When Mg substituting for Si in TaSi2 (space group P3212) (1 in 18) is calculated with r2SCAN, the length of lattice vector a is 4.796 angstrom, the lattice parameter c is 6.609 angstrom, the average nearest-neighbor distance at the 14-coordinate dopant site is 2.875 angstrom and the relative change in mean atomic volume is 1.536 %.
When neutral Si_Co in TiCoSi (space group No. 129) (24-atom cell) is calculated with r2SCAN, the average outward movement of the atoms coordinating the defect site is 0.036 angstrom and the largest host-atom relaxation distance is 0.132 angstrom.
When the (110) facet of PtAu3 (space group No. 123) (8.1 Å film) is calculated with TM, the work function φ is 5.24 eV.
When neutral V_Si (site 5 of 5) in Ge2Si9C (space group No. 8) (36-atom cell, from the pure elements) is calculated with LDA (remark: doubtful: it includes the strain energy of another functional's geometry), the defect formation enthalpy ΔH_f is 2.39 eV.
When SrCuMnSe3 (space group No. 63) is calculated with MACE-MPA-0 (machine-learned potential), the mean atomic volume is 22.1 Å^3/atom.
When Cu6ZnO8 (space group No. 139) is calculated with SCAN+rVV10, the density of states N(E) averaged over approximately E_F ± 0.4 eV is 0.450 states/eV per atom.
When the (010) facet of MgCdZnS3 (space group No. 44) (7.9 Å film) is calculated with r2SCAN, the calculated band gap E_g is 2.70 eV.
When Cd5S3Se2 (space group Cm) is calculated with r2SCAN, the length of lattice vector a is 14.03 angstrom, the unit-cell parameter b is 4.233 angstrom, the lattice parameter c is 10.37 angstrom, the crystal density is 5.061 g cm⁻³, the average nearest-neighbour interatomic distance is 2.569 angstrom and the β (conventional cell) is 119.6 °.
When the (110) facet of AuZn2Ga (space group No. 123) (12.3 Å film) is calculated with PET-MAD-S 1.6 (machine-learned potential), the specific surface energy is 0.47 J m-2.
When Se_S (site 2 of 4) in ordered Hf0.25Zr0.75S2 (space group No. 10) (1 in 24) is calculated with B3LYP, the calculated max. energy gap near E_F is 2.110 eV and the calculated highest occupied to lowest unoccupied eigenvalue gap is 2.110 eV.
When a two-dimensional (2D) nanosheet of Mg2VBr6 (space group No. 12) (1 layer) is calculated with r2SCAN (remark: doubtful: it includes the strain energy of another functional's geometry), the enthalpy of formation is -1.69 eV per atom.
When CdZn2HgSe3Te (space group Cm) is calculated with SCAN0 (remark: doubtful: it includes the strain energy of another functional's geometry), the CdHg3Se3Te–CdZn3Se3Te mixing energy (R3m endmembers as reference) is 0.753 meV per atom.
We ran r²SCAN+rVV10+SOC on Ga_Si in Sc3CuZn3Si2 (space group No. 157) (1 in 6) and found that its density of states N(E) averaged over approximately E_F ± 0.4 eV is 0.295 states/eV per atom.
When Mg_Bi (3-fold site) in pilsenite (Bi4Te3) (1 in 16) is calculated with HSE06 (remark: doubtful: it includes the strain energy of another functional's geometry), the substitutional energy is 0.68 eV.
When Cu2Sn3 (space group R-3c) is calculated with BEEF-vdW, the calculated band gap E_g is 0.00 eV.
We ran r2SCAN on Pd substituting for Cu (next to 4 Ag and 8 Al) in AgCu3Al12 (space group Fmmm) (1 in 6) and found that its length of lattice vector a is 5.588 angstrom, its unit-cell parameter b is 5.592 angstrom, its lattice parameter c is 30.89 angstrom, its average nearest-neighbor distance at the 12-coordinate dopant site is 2.756 angstrom and its relative change in mean atomic volume is 0.446 %.
When Ge2Mg2Se3Te (space group No. 8) is calculated with PET-MAD-S 1.6 (machine-learned potential), the Debye temperature from elastic wave velocities is 267.3 K.
We ran r²SCAN+SOC on the (110) facet of In2NAs (space group No. 26) (10.1 Å film) and found that its conduction band minimum below the vacuum level is 4.50 eV.
We ran HSE06 on the (001) facet of BaNiSn (space group No. 198) (10.3 Å film) and found that its work function φ is 2.97 eV.
We ran HSE06 on the (110) facet of ZrGeO4 (space group No. 141) (7.1 Å film) and found that its average nearest-neighbour interatomic distance is 1.816 angstrom, its slab thickness between the outermost nuclei is 6.672 angstrom and its closest atom–atom distance is 1.738 angstrom.
When the (11-20) facet of KOsF6 (space group No. 148) (7.5 Å film) is calculated with r2SCAN, the calculated band gap E_g is 2.11 eV.
We ran r2SCAN on the (010) surface of Pb4SnSSe4 (space group C2/m) (8.5 Å film) and found that its IP is 4.55 eV.
We ran HSE06 on Ru_Ir in TiTaIr2Co4 (space group No. 99) (1 in 8) and found that its substitutional energy is 0.81 eV.
When CsVMo2O8 (space group P-3m1) is calculated with v2-sregTM, the maximum spin magnetic moment on a single atom is 1.628 μB.